Calculated properties

| Compound | Symmetry | Theory | Result |
|---|---|---|---|
| Dy5SiS5 | Cm | r²SCAN | modulus of rigidity (G) 49 GPa; elastic modulus (E) 119 GPa |
| orthorhombic SrAg₂SiS₄ | I222 | r2SCAN+rVV10 | modulus of rigidity (G) 21 GPa; elastic modulus (E) 56 GPa |
| monoclinic Co₈Rh₁₅ZrS₃₂ | Cm | r²SCAN | modulus of rigidity (G) 46 GPa; elastic modulus (E) 122 GPa |
| monoclinic CaThNb₂O₈ | C2 | r²SCAN | modulus of rigidity (G) 53 GPa; elastic modulus (E) 139 GPa |
| Nb8Rh | I4/mmm | r²SCAN | modulus of rigidity (G) 55 GPa; elastic modulus (E) 150 GPa |
| scheelite-type PbWO4 | I41/a | r2SCAN+rVV10 | modulus of rigidity (G) 28 GPa; elastic modulus (E) 75 GPa |
| orthorhombic Zr₄CuO₂ | Cmcm | r²SCAN | modulus of rigidity (G) 82 GPa; elastic modulus (E) 211 GPa |
| monoclinic Mg₂Ti₇O₁₅ | P2₁/m | r²SCAN | modulus of rigidity (G) 75 GPa; elastic modulus (E) 199 GPa |
| tetragonal Fe₃Co₇ | P4/mmm | r²SCAN | modulus of rigidity (G) 113 GPa; elastic modulus (E) 285 GPa |
| orthorhombic Sc₃AgS | Pnma | r²SCAN | modulus of rigidity (G) 41 GPa; elastic modulus (E) 105 GPa |
| L21 Co₂CrGa | - | r²SCAN | modulus of rigidity (G) 94 GPa; elastic modulus (E) 247 GPa |
| orthorhombic K₂P₃ | Fddd | r²SCAN | modulus of rigidity (G) 10 GPa; elastic modulus (E) 27 GPa |
| monoclinic PbSi₇N₁₀ | Pc | r²SCAN | modulus of rigidity (G) 105 GPa; elastic modulus (E) 261 GPa |
| rhombohedral BaAl₂O(BO₃)₂ | R32 | r²SCAN | modulus of rigidity (G) 29 GPa; elastic modulus (E) 80 GPa |
| monoclinic Ni₈Rh₁₅TiO₃₂ | Cm | r2SCAN+U | modulus of rigidity (G) 41 GPa; elastic modulus (E) 114 GPa |
| T2-phase Ta₅GeB₂ | - | r²SCAN | modulus of rigidity (G) 168 GPa; elastic modulus (E) 412 GPa |
| K2MnO4 | Pnma | r²SCAN | modulus of rigidity (G) 14 GPa; elastic modulus (E) 36 GPa |
| tetragonal Mn₄Co₃ | I4/mmm | r²SCAN | modulus of rigidity (G) 102 GPa; elastic modulus (E) 254 GPa |
| Y4InTe3 | Cmmm | r2SCAN+rVV10 | modulus of rigidity (G) 32 GPa; elastic modulus (E) 82 GPa |
| Au8Sc7NbS16 | C2/m | r²SCAN | modulus of rigidity (G) 14 GPa; elastic modulus (E) 40 GPa |
| orthorhombic WMn₂B | Cmcm | r2SCAN+rVV10 | modulus of rigidity (G) 171 GPa; elastic modulus (E) 420 GPa |
| TbNb2Al4 | I4/mmm | r²SCAN | modulus of rigidity (G) 81 GPa; elastic modulus (E) 197 GPa |
| hexagonal Al₄GeC₄ | P6₃mc | r²SCAN | modulus of rigidity (G) 130 GPa; elastic modulus (E) 312 GPa |
| tetragonal CaNdTe₂ | P4/mmm | r2SCAN+rVV10 | modulus of rigidity (G) 30 GPa; elastic modulus (E) 77 GPa |
| monoclinic LaCoO₃ | C2/c | r2SCAN+U | modulus of rigidity (G) 59 GPa |
| tetragonal MnFe₃Al₄ | P4/mmm | r²SCAN | modulus of rigidity (G) 72 GPa; elastic modulus (E) 181 GPa |
| trigonal Lu₈Y₇GaO₂₄ | P-3m1 | r²SCAN | modulus of rigidity (G) 61 GPa; elastic modulus (E) 162 GPa |
| Bi3SbS6 | P21/m | r2SCAN+D4 | modulus of rigidity (G) 11 GPa; elastic modulus (E) 30 GPa |
| InTi5N4 | P63/mmc | r²SCAN | modulus of rigidity (G) 141 GPa; elastic modulus (E) 347 GPa |
| ThGeTe | I4/mmm | r2SCAN+rVV10 | modulus of rigidity (G) 48 GPa; elastic modulus (E) 121 GPa |
| monoclinic CaV₂O₆ | C2/m | r²SCAN | modulus of rigidity (G) 43 GPa; elastic modulus (E) 105 GPa |
| orthorhombic AgZn₂BO₄ | Pmn2₁ | r2SCAN+rVV10 | modulus of rigidity (G) 52 GPa; elastic modulus (E) 140 GPa |